Calculated properties

Compound; Space group; Functional; Result; observed
PaSbTe; P4/nmm; r²SCAN+rVV10; "density 9.32 g/cm³; energy above competing phases -31 meV/atom; cohesive energy 4.92 eV/atom; states at Fermi level 0.41 per eV per atom"; -
BaSrZrO₄; C2/m; r²SCAN; density 5.57 g/cm³; -
NaTlAg₂F₆; P2₁/c; r²SCAN+rVV10; "density 6.46 g/cm³; energy above competing phases 23 meV/atom; cohesive energy 3.41 eV/atom"; -
K2MoO4; Fd-3m; r²SCAN; "density 3.24 g/cm³; cohesive energy 4.91 eV/atom"; K2MoO4 (monoclinic, C2/m): density = 3.105 g/cm³ (X-ray powder diffraction)
Rb₂Mn₃F₁₂; R-3m; r²SCAN+U; "density 3.53 g/cm³; energy above competing phases 39 meV/atom"; -
Ta₄Ga₃C₃; P-3m1; r²SCAN; "density 11.64 g/cm³; cohesive energy 6.78 eV/atom; states at Fermi level 0.44 per eV per atom"; -
CeNbO4; C2/c; r²SCAN; "density 6.03 g/cm³; energy above competing phases -74 meV/atom; cohesive energy 7.01 eV/atom"; -
Mn₂TiO₄; R3m; r²SCAN+U; density 4.49 g/cm³; Mn2TiO4 (β, cubic spinel, Fd-3m): density = 4.49 g/cm³ (X-ray density)
Zr₂Mn₃Co₃Ir₂; R3m; r²SCAN; "density 10.30 g/cm³; cohesive energy 5.40 eV/atom; states at Fermi level 0.33 per eV per atom"; -
OsF₄; Fdd2; r²SCAN; "density 6.69 g/cm³; energy above competing phases 92 meV/atom; cohesive energy 4.09 eV/atom"; -
Hf₂Zr₃CSb₃; P6₃/mcm; r²SCAN; "density 9.47 g/cm³; cohesive energy 5.80 eV/atom; states at Fermi level 0.67 per eV per atom"; -
A15 Nb₃Ga; -; GGA-PBE; "density 8.32 g/cm³; energy above competing phases 41 meV/atom; cohesive energy 6.08 eV/atom; states at Fermi level 1.71 per eV per atom"; -
Eu2GaSi3; P-3m1; r²SCAN; "density 5.97 g/cm³; energy above competing phases 9 meV/atom; cohesive energy 4.13 eV/atom; states at Fermi level 0.36 per eV per atom"; -
SrPtSi; P2₁3; r²SCAN; "density 7.48 g/cm³; energy above competing phases -153 meV/atom; cohesive energy 5.14 eV/atom; states at Fermi level 0.17 per eV per atom"; -
Co2GeO4; Fd-3m; r²SCAN+U+rVV10; "density 5.88 g/cm³; energy above competing phases -15 meV/atom"; -
ReP₂; Pnnm; GGA-PBE; "density 8.93 g/cm³; energy above competing phases 74 meV/atom; cohesive energy 5.25 eV/atom; states at Fermi level 0.45 per eV per atom"; ReP2 (phase not stated): density = 8.33 g/cm³
VMnSb2; P-3m1; r²SCAN; "density 6.83 g/cm³; states at Fermi level 0.54 per eV per atom"; -
Fe2SiO4; R3m; r²SCAN; "density 4.93 g/cm³; energy above competing phases 77 meV/atom; cohesive energy 5.66 eV/atom"; Fe2SiO4 (olivine, Pnma): density = 4.39 g/cm³ (298 K)
NiIn2GaO6; Amm2; r²SCAN+U; density 6.63 g/cm³; -
Cs₂SnI₂Br₄; I4/mmm; r²SCAN; "density 4.40 g/cm³; energy above competing phases 7 meV/atom; cohesive energy 2.70 eV/atom"; -
VF₂; Pbcn; r²SCAN+U+rVV10; density 4.07 g/cm³; VF2 (tetragonal, P42/mnm): density = 3960 kg/m³
NiCr₂S₂Cl₄; P-1; r²SCAN+rVV10; "density 3.43 g/cm³; cohesive energy 3.83 eV/atom"; -
EuBi2O4Cl; P4/mmm; r²SCAN+rVV10; "density 8.29 g/cm³; energy above competing phases -100 meV/atom; cohesive energy 4.62 eV/atom"; -
Fe2VO5; Cc; r²SCAN+U; "density 4.87 g/cm³; energy above competing phases 19 meV/atom"; -
KCuZnS2; I-4m2; r²SCAN; "density 3.86 g/cm³; energy above competing phases 21 meV/atom; cohesive energy 3.33 eV/atom"; KCuZnS2 (tetragonal, I4/mmm): density = 3.78 g/cm³ (calculated from X-ray cell)
Ca2HgTeO6; P-1; r²SCAN; "density 6.15 g/cm³; energy above competing phases 25 meV/atom; cohesive energy 4.35 eV/atom"; -
Sm(SeO₃)Cl; Pnma; r²SCAN+rVV10; "density 4.55 g/cm³; energy above competing phases -17 meV/atom"; -
MnO₃Cl; Cmc2₁; GGA-PBE; "density 1.94 g/cm³; energy above competing phases 14 meV/atom; cohesive energy 3.93 eV/atom"; -
BaLa₂O₄; Fd-3m; r²SCAN; "density 5.51 g/cm³; cohesive energy 6.45 eV/atom"; -
CoFeVO5; C2/c; r²SCAN; "density 4.27 g/cm³; energy above competing phases 35 meV/atom; cohesive energy 5.45 eV/atom"; -
cubic ZrO2; Fm-3m; GGA-PBE; "density 6.11 g/cm³; energy above competing phases 71 meV/atom; cohesive energy 7.50 eV/atom"; "density = 5.89 g/cm³ (cubic, single crystal); ZrO2 (phase not stated): cohesive energy = 7.573 eV per atom (heats of formation)"
CdFeF₄; C2/c; r²SCAN+U; "density 5.37 g/cm³; energy above competing phases 29 meV/atom"; -